Simulation summary

Within DFT-r2SCAN, cubic Laves phase SrPd₂ is found to have an absolute ratio of negative- to positive-Grüneisen mode contributions to thermal expansion at room temperature, calculated with r²SCAN of 0.00 % and an orientationally averaged coefficient of linear thermal expansion α_L at room temperature from fully quasiharmonic r²SCAN calculations of 15.4 ×10⁻⁶ K⁻¹. ZnFeCrO4 (Imma) was studied in DFT-r2SCAN, where its absolute ratio of negative- to positive-Grüneisen mode contributions to thermal expansion at room temperature, calculated with r²SCAN equals 5 %, its orientationally averaged coefficient of linear thermal expansion α_L at room temperature from fully quasiharmonic r²SCAN calculations equals 5.5 ×10⁻⁶ K⁻¹ and its thermoelastic relaxation strength at room temperature (r2SCAN) equals 4.95 parts per thousand. Within DFT-r2SCAN, scheelite-type hafnium germanate is found to have an absolute ratio of negative- to positive-Grüneisen mode contributions to thermal expansion at room temperature, calculated with r²SCAN of 2 %, an orientationally averaged coefficient of linear thermal expansion α_L at room temperature from fully quasiharmonic r²SCAN calculations of 4.8 ×10⁻⁶ K⁻¹, a maximum coefficient of linear thermal expansion in any direction at room temperature (r2SCAN) of 7.2 ×10⁻⁶ K⁻¹, a lowest linear thermal expansion coefficient in any direction at room temperature (r2SCAN) of 3.4 ×10⁻⁶ K⁻¹, a lowest axial thermal expansivity at room temperature from DFT with the r2SCAN functional of 3.4 ×10⁻⁶ K⁻¹ and a difference between the largest and smallest axial coefficients of thermal expansion at room temperature from r2SCAN of 3.76 ×10⁻⁶ K⁻¹. stannite Cu2HgSiTe4 (I-42m) was studied in DFT-r2SCAN, where its absolute ratio of negative- to positive-Grüneisen mode contributions to thermal expansion at room temperature, calculated with r²SCAN equals 4 %, its orientationally averaged coefficient of linear thermal expansion α_L at room temperature from fully quasiharmonic r²SCAN calculations equals 11.5 ×10⁻⁶ K⁻¹ and its adiabatic temperature rise per unit pressure at room temperature from r2SCAN equals 6.84 K/GPa. Within DFT-r2SCAN, ScMg₂Al (Pmmm, #47) is found to have an absolute ratio of negative- to positive-Grüneisen mode contributions to thermal expansion at room temperature, calculated with r²SCAN of 0.00 % and an orientationally averaged coefficient of linear thermal expansion α_L at room temperature from fully quasiharmonic r²SCAN calculations of 16.2 ×10⁻⁶ K⁻¹. ThRh₅As₂ (Immm, #71) was studied in DFT-r2SCAN, where its absolute ratio of negative- to positive-Grüneisen mode contributions to thermal expansion at room temperature, calculated with r²SCAN equals 0.00 %, its orientationally averaged coefficient of linear thermal expansion α_L at room temperature from fully quasiharmonic r²SCAN calculations equals 11.0 ×10⁻⁶ K⁻¹ and its thermal mismatch stress per kelvin on silicon (r2SCAN thermal expansion) equals 2.42 MPa/K. SrPrCoO₄ (I4mm, #107) was studied in DFT-r2SCAN, where its absolute ratio of negative- to positive-Grüneisen mode contributions to thermal expansion at room temperature, calculated with r²SCAN equals 0.00 % and its orientationally averaged coefficient of linear thermal expansion α_L at room temperature from fully quasiharmonic r²SCAN calculations equals 9.9 ×10⁻⁶ K⁻¹. ScNbGaC (P6̄m2, #187) was studied in DFT-r2SCAN, where its absolute ratio of negative- to positive-Grüneisen mode contributions to thermal expansion at room temperature, calculated with r²SCAN equals 0.00 % and its orientationally averaged coefficient of linear thermal expansion α_L at room temperature from fully quasiharmonic r²SCAN calculations equals 7.4 ×10⁻⁶ K⁻¹.